Computed values

Q: What does DFT-r2SCAN give for Zr3CdC2 (P63/mmc)?
A: The shear modulus is 70 GPa and the E-modulus is 179 GPa.

Task: estimate the DFT-r2SCAN result for wolframite-type ScTaO4 (P2/c).
Answer: shear modulus 80 GPa and E-modulus 211 GPa

Q: What does DFT-r2SCAN give for Ti6C2N (P42/mnm)?
A: The shear modulus is 123 GPa and the E-modulus is 307 GPa.

Task: estimate the DFT-r2SCAN result for Sr₂Pd₁₀H (strontium palladium hydride) (Cmm2).
Answer: shear modulus 45 GPa and E-modulus 119 GPa

Q: What does DFT-r2SCAN give for La₃Ag₄Si₄ (lanthanum silver silicide) (Immm)?
A: The shear modulus is 47 GPa and the E-modulus is 119 GPa.

Q: What does DFT-r2SCAN give for TiGaAl2 (P4/mmm)?
A: The shear modulus is 68 GPa and the E-modulus is 171 GPa.

Q: What does r²SCAN+rVV10 give for Ba₂CuO₃ (barium copper oxide) (Immm)?
A: The shear modulus is 42 GPa and the E-modulus is 110 GPa.

Task: estimate the DFT-r2SCAN result for YNiAl2 (Cmcm).
Answer: shear modulus 65 GPa and E-modulus 158 GPa